DFT results

K3SrMn2Cl9 [P-3m1] | r2SCAN+U+rVV10 | effective mass of holes in the a–b plane 5.3 m_e
C5H4INO [P21/c, No. 14] | r2SCAN+rVV10 | principal component of the electric field gradient at the oxygen site -15.9 ×10²¹ V/m² | EFG asymmetry parameter η at the O site 0.01 | absolute value of the nuclear quadrupole coupling constant of oxygen 9.85 MHz | max. NQR freq. (O) 2.96 MHz | principal component of the electric field gradient at the nitrogen site -3.88 ×10²¹ V/m² | EFG asymmetry parameter η at the N site 0.60
Mn9Co7 [Pm-3m, No. 221] | r²SCAN | unscreened free-electron (Drude) plasma energy 3.46 eV | lowest-energy plasmon 9.14 eV | solar absorptance at zero transmittance 44 % | T_lum (film thickness 10 nm) 21 % | mean imaginary dielectric constant ε₂ due to interband transitions at wavelengths of 800 to 2500 nm 33
Li3Y3VS8 [R-3m, No. 166] | r²SCAN | me* (DOS) 7.7 m_e | effective density of states in the conduction band at 300 K 5.4e+20 cm⁻³ | energy separation to the next conduction band of the same spin 0.00 eV | mh* 20 m_e | density of states effective mass of holes 9.1 m_e | valence-band effective DOS at 300 K 6.9e+20 cm⁻³